Simulation summary

formula	case	theory	remark	result
amorphous ternary oxide containing indium and zinc in a mole ratio of 2 to 1	O atom (bonded to 3 In and 1 Zn; 2.73 Å from the defect) at an O vacancy (charge +2; the missing O was bonded to 3 In; nearest metals In at 2.1 Å, In at 2.6 Å, In at 3.4 Å, In at 3.5 Å and In at 3.5 Å)	HSE06 on r2SCAN geometries	such values missed their lab check; a learned potential made the glass	NQCC C_Q for ¹⁷O -3.08 MHz
reaction [Al(H3SiO4)(H2O)5]²⁺ ⇌ [Al(H3SiO4)(OH)(H2O)4]⁺ + H⁺ in aqueous solution	ligand, in any protonation state: silicate	ωB97M-V/SMD//B3LYP-D4 with no outer waters and a literature proton hydration energy	this method missed its lab check; the method's mean absolute error on like measurements is 4.1 log units	pKa value at 25 °C -0.8; standard Gibbs energy of reaction (Δ_rG°) at 25 °C -4.8 kJ/mol
bare, unpassivated (0001) surface of the α polymorph of Al2O3	C atom (in C6H18N3Zr; bonded to 3 H and N; C-N 1.45 Å) of reacted ZrCp(NMe2)3 (split into C6H18N3Zr (on Al and O) and C5H5 (on Al)), coverage = 0.73/nm2	r2SCAN on r2SCAN+rVV10 geometries	other products may be lower	Bader effective charge of carbon in the ground state 0.35 e; Bader charge of C with the core hole (hole charge included) -0.74 e; Bader electron gain ΔN of the adsorbate in response to core ionization (overestimates the transferred charge) 0.14
Hf in place of one Si atom 0.4 Å below the Si-terminated NbSi2(10-12) surface	-	RPBE on rescaled rev-vdW-DF2 geometries	the same calculation in rev-vdW-DF2 missed its lab check on pure metals	substitution energy of Hf for Si relative to bulk Hf and bulk Si 0.91 eV; segregation energy relative to the equivalent site 4.1 Å below the surface (negative if this site is favored) -0.60 eV
a CuInP2S6-type monolayer of CuInP2S6	at -1% biaxial strain, uniform polarization reversal at fixed lattice	DFT-LDA	not checked against measurements	switching barrier 185.82 meV per 10-atom cell
SiHF* → SiF* + H* on Co/Si-terminated CoSi(100)	-	harmonic transition-state theory on optB88-vdW//rev-vdW-DF2	the same calculation in rev-vdW-DF2 missed its lab check on barriers	log10 k_f(200 °C) in s⁻¹ 11.3; log10 k_f(300 °C) in s⁻¹ 11.7; log10 k_f(400 °C) in s⁻¹ 11.9; log10(k_rev/s⁻¹) at 300 °C, per site at unit coverages 12.9
splitting of the Ge–H bond in GeH(GeH3)2–H (a cluster mimicking Ge) on reaction with HF under aqueous conditions	no further explicit waters, etchant at 1 mol/L, direct path with no adduct	ωB97M-V/C-PCM//B3LYP-D4	this method missed its lab check	G(reactant complex) − G(separated reactants) at 25 °C 30.6 kJ/mol; ΔG‡ vs. separated reactants (Ge–F formation, Ge–H cleavage, H transfer, 25 °C) 183.3 kJ/mol; ΔG_PC relative to isolated reactants (T = 25 °C) -10.7 kJ/mol
hydrogen transfer from adsorbed C2H6 to the Si-terminated TiSi(210) surface (b < c < a setting) to form adsorbed C2H5	-	r2SCAN+rVV10//rev-vdW-DF2	not checked against measurements	reaction energy relative to isolated adsorbed species, without coadsorbate interactions 0.49 eV
interstitial O atom at the boundary between fcc Cu grains meeting on (1 -4 1)/(-11 -4 5), asymmetric Σ27, 35.4°	number 3 of 91 candidate sites, most stable first, ranked by a machine-learned force field, solute areal density 1.23 nm⁻²	r²SCAN	not checked against measurements	energy change on moving the solute from its most stable site in bulk Cu to this site (negative if bound) -1.44 eV
W_6 cluster on 1L-WS2	most stable cluster geometry obtained, surface reaction not included	r2SCAN+rVV10	this method missed its lab check	per-atom dissociation energy of the supported cluster into isolated adatoms 3.56 eV; energy per atom relative to the bulk metal 3.37 eV; per-atom atomization energy of the supported cluster, to free atoms and the bare surface 4.98 eV
bare β-Ga2O3(010)	ligand transfer O* + CCl4 → O-CCl3* + Cl*, which hands Cl to a top Ga atom (originally bonded to 3 O), 1.37 nm² cell	r2SCAN+rVV10	the surface is metastable, as it has a lower form	length of the newly formed Cl-Ga bond in the product 2.31 Å; length of the newly formed C-O bond in the product 1.31 Å
a-InGaZnO (In:Ga:Zn = 2:1:3)	O atom (neighbours Ga at 1.92 Å (which has 5 O), Zn at 1.98 Å (5 O), Zn at 1.98 Å (4 O), Ga at 2.14 Å (4 O); 2.7 Å from the defect) at an O vacancy (charge 0; the missing O was bonded to 1 In, 1 Ga and 2 Zn; nearest metals Ga at 1.7 Å, In at 1.9 Å, Zn at 2.0 Å, Zn at 2.6 Å and Ga at 2.8 Å)	LAK on r2SCAN geometries	such values missed their lab check; a learned potential made the glass; it may ionize in a larger cell	NQCC C_Q for ¹⁷O 2.85 MHz; quadrupole asymmetry parameter η 0.21
a-InGaZnO (In:Ga:Zn = 2:2:1)	Ga atom (bonded to 5 O; to 4 O without the defect; 2.31 Å from the defect) at interstitial H (charge +1; as a hydroxyl; nearest metals Ga at 2.3 Å, Zn at 2.5 Å, Zn at 2.9 Å, In at 3.0 Å and In at 3.1 Å)	LAK on r2SCAN geometries	such values missed their lab check; a learned potential made the glass	quadrupole interaction constant C_Q of the ⁷¹Ga nucleus -7.6 MHz
a-InGaZnO (In:Ga:Zn = 3:1:2)	O atom (bonded to 2 In and 1 Ga; 1.82 Å from the defect) at interstitial H (charge -1; as a hydroxyl; nearest metals In at 2.4 Å, In at 2.5 Å, Ga at 2.6 Å, Zn at 2.7 Å and Zn at 2.8 Å)	r²SCAN	such values missed their lab check; a learned potential made the glass; metals trap two of the electrons, and in HSE06 such forms are almost never as stable as charge +1	NQCC C_Q for ¹⁷O 5.06 MHz; quadrupole asymmetry parameter η 0.44
F on O's site in amorphous Ga-Zn oxide (Ga:Zn = 1:2)	at an O site originally bonded to Ga at 1.87 Å, Zn at 1.99 Å, Zn at 2.20 Å, Zn at 2.21 Å	HSE06 (relaxed in HSE06)	a learned potential made the glass; not checked against measurements; one site in one model	E_CBM - E(+/−) 0.02 eV
gas-phase ion-pair formation e⁻ + BCl(NEt2) → BCl⁻ + NEt2⁺ (rearranged) + e⁻	-	r2SCAN-D4//ωB97X-D3(BJ)	not checked against measurements	thermochemical threshold E_th(0 K) 8.88 eV